Computed values

CH2OH* fragmentation step giving CH2* + OH* on a CoAl(110) slab with an Al/Co mixed termination | harmonic transition-state theory on r2SCAN+rVV10//rev-vdW-DF2 (remark: the same calculation in rev-vdW-DF2 missed its lab check on barriers; the slab's lower magnetic state isn't used) | log₁₀ of the forward rate constant k_f (s⁻¹) at 200 °C: 12.1 | log₁₀ of the forward rate constant k_f (s⁻¹) at 300 °C: 12.3 | log₁₀ of the forward rate constant k_f (s⁻¹) at 400 °C: 12.5 | log10 of the site-normalized backward rate constant in s⁻¹ at unit coverages, 300 °C: 0.5
H at a subsurface interstitial site of Cu(111), adsorbate density 15.8 H nm⁻² (8/cell), lowest-energy position of the weakest-bound atom for depths from 2.15 to 4.3 Å, remaining adsorbates on the surface | BEEF-vdW on rescaled rev-vdW-DF2 geometries (remark: the same calculation in rev-vdW-DF2 missed its lab check on pure metals) | energy with respect to surface-adsorbed H: 0.36 eV
wurtzite AlN co-doped with Ca (8.33% of cation sites) and Si (8.33% of cation sites), (0001)-oriented film at +1% biaxial strain, single Al40Ca4Si4N48 special quasirandom structure | r2SCAN+rVV10 | effective coordination number of nitrogen: 3.7 | average bond distance of N to its bonded neighbors: 1.891 Å
(116) symmetric tilt boundary with tilt axis [1-10] in C11b WSi2 | r2SCAN + Landauer transport (remark: this method missed its lab check on pure metals' clean boundaries; sensitive to the cell, as the crystal has few channels; may not be converged) | specific resistance: 3.44 fΩ m² | average reflection probability R: 34.5 % | specific Landauer conductance (per unit area): 0.1001 ×10¹⁵ S/m²
gaseous BH2(NH2), name: aminoborane | ωB97M-V//ωB97X-D3(BJ) (remark: not checked against measurements) | adiabatic IP: 10.43 eV
the product complex of the gas-phase ligand exchange RuF5 + Zn(C2H5)2 → Ru(C2H5)F4 + Zn(C2H5)F, quartet | PBE0-D3(BJ)//ωB97X-D3(BJ) (ωB97X-V for some structures) (remark: not checked against measurements; spin-contaminated) | relative enthalpy at 298 K (vs. separated reactants): -291.8 kJ/mol
single molybdenum adatom on molybdenum (110) with tin on a quarter of the top-layer lattice sites | DFT (PBEsol) (remark: the same calculation in r2SCAN+rVV10 missed its lab check on metal adatoms; the added element's arrangement is assumed) | atomic adsorption energy with respect to the isolated atom (negative means binding): -5.192 eV
O3(ads) → O2(ads) + O(ads) on Ir(111) at an O precoverage of 9.7 nm⁻², cell cross-section 1.03 nm^2 | harmonic transition-state theory on r2SCAN+rVV10//rev-vdW-DF2 (remark: the same calculation in rev-vdW-DF2 missed its lab check on clean surfaces' barriers; the layer rearranges into a higher form than its reference, and a lower one may exist; the search may have missed a lower arrangement of the layer; the barrier may be too low, as DFT didn't follow the whole path) | log10 of the site-normalized backward rate constant in s⁻¹ at unit coverages, 300 °C: 2.0 | log10(reaction probability per collision from the gas) at 300 °C, site blocking by the layer ignored: 0.0